With r2SCAN+rVV10 on r2SCAN geometries, we obtain for (0001) cleavage through a layer of interstitial H in ruthenium in P6_3/mmc (1 H per 3 primitive in-plane unit cells (planar density 5.26 × 10¹⁴ cm⁻²), electrically neutral cell, fracture plane between layers initially 2.13 Å apart) (remark: not checked against measurements) a change in the rigid work of separation per H atom (from the pure crystal's) of -1.09 eV, a peak traction (in rigid separation, estimated at r2SCAN's peak opening) of 37.7 GPa and a relative change in the peak traction (from the pure crystal's, estimated at r2SCAN's peak opening) of -10.2 %.